DFT results

Cu4S4Zr (I-42m) / r2SCAN / largest longitudinal e 0.09 C/m² / largest longitudinal d 1.1 pC/N / largest shear d 3.3 pC/N / size of hydrostatic d 0.0 pC/N / largest longitudinal g 12.3 mV m/N / largest thickness coupling k2 0.1 %
HoNiSb (F-43m) / r2SCAN / largest longitudinal e 0.39 C/m² / largest longitudinal d 3.5 pC/N / largest shear d 6.1 pC/N / size of hydrostatic d 0.0 pC/N / largest longitudinal g 20.0 mV m/N / largest thickness coupling k2 0.5 %
CaAgScF6 (P42nm) / r2SCAN / largest longitudinal e 0.08 C/m² / largest longitudinal d 1.6 pC/N / largest shear d 2.1 pC/N / size of hydrostatic d 0.3 pC/N / largest longitudinal g 28.0 mV m/N / largest thickness coupling k2 0.1 %
ordered MgGeAs1.5P0.5 (C2) / r2SCAN / largest longitudinal e 0.10 C/m² / largest longitudinal d 1.3 pC/N / largest shear d 2.7 pC/N / size of hydrostatic d 0.3 pC/N / largest longitudinal g 12.5 mV m/N / largest thickness coupling k2 0.1 %
GaGeSbSe (P3m1) / r²SCAN+rVV10 and r²SCAN / largest longitudinal e 0.31 C/m² / largest longitudinal d 10.9 pC/N / largest shear d 13.0 pC/N / size of hydrostatic d 4.1 pC/N / largest longitudinal g 124 mV m/N / largest thickness coupling k2 1.2 %
O5SeW (Cc) / r2SCAN / largest longitudinal e 5.41 C/m² / largest longitudinal d 25.1 pC/N / largest shear d 47.2 pC/N / size of hydrostatic d 22.9 pC/N / largest longitudinal g 199 mV m/N / largest thickness coupling k2 34.1 %
Cu2VO3(AsO4) (Cm) / r²SCAN and HSE06 / largest longitudinal e 1.76 C/m² / largest longitudinal g 356 mV m/N / largest thickness coupling k2 41.6 % / largest shear thickness coupling k2 42.4 % / largest clamped film e31f 2.84 C/m²
Ga2SnTe (I-42d) / r²SCAN+rVV10 and r²SCAN / largest longitudinal e 0.43 C/m² / largest longitudinal d 6.2 pC/N / largest shear d 10.9 pC/N / size of hydrostatic d 0.0 pC/N / largest longitudinal g 36.6 mV m/N / largest thickness coupling k2 1.2 %
Cu2RbTaTe4 (Ama2) / r²SCAN+rVV10 and r²SCAN / largest longitudinal e 0.12 C/m² / largest longitudinal d 3.7 pC/N / largest shear d 9.3 pC/N / size of hydrostatic d 1.2 pC/N / largest longitudinal g 39.9 mV m/N / largest thickness coupling k2 0.3 %
InSbSe (Cm) / r²SCAN+rVV10 and r²SCAN / largest longitudinal e 0.83 C/m² / largest longitudinal d 25.8 pC/N / largest shear d 23.9 pC/N / size of hydrostatic d 16.6 pC/N / largest longitudinal g 175 mV m/N / largest thickness coupling k2 11.2 %
ordered FeAs0.5P1.5 (Pm) / r2SCAN / largest longitudinal e 0.14 C/m² / largest longitudinal d 0.5 pC/N / largest shear d 0.9 pC/N / size of hydrostatic d 0.5 pC/N / largest longitudinal g 1.6 mV m/N / largest thickness coupling k2 0.0 %
BaF6SnZn (P3) / r2SCAN / largest longitudinal e 1.35 C/m² / largest longitudinal d 30.9 pC/N / largest shear d 61.5 pC/N / size of hydrostatic d 12.2 pC/N / largest longitudinal g 161 mV m/N / largest thickness coupling k2 11.1 %
ordered Sr0.75Ca0.25HfO3 (Pm) / r2SCAN / largest longitudinal e 0.27 C/m² / largest longitudinal d 1.5 pC/N / largest shear d 2.6 pC/N / size of hydrostatic d 0.1 pC/N / largest longitudinal g 6.4 mV m/N / largest thickness coupling k2 0.1 %
scandium dihydrogen phosphate (R3c) / r2SCAN / largest longitudinal e 0.49 C/m² / largest longitudinal d 7.7 pC/N / largest shear d 8.8 pC/N / size of hydrostatic d 1.7 pC/N / largest longitudinal g 162 mV m/N / largest thickness coupling k2 5.3 %
B7FMn3O13 boracite / r²SCAN+U and HSE06 / largest longitudinal e 0.50 C/m² / largest longitudinal d 2.8 pC/N / largest shear d 3.5 pC/N / size of hydrostatic d 2.0 pC/N / largest longitudinal g 51.2 mV m/N / largest thickness coupling k2 2.3 %
Na2O7Si2Zn2 (Ama2) / r2SCAN / largest longitudinal e 0.55 C/m² / largest longitudinal d 5.5 pC/N / largest shear d 13.1 pC/N / size of hydrostatic d 0.5 pC/N / largest longitudinal g 78.6 mV m/N / largest thickness coupling k2 3.3 %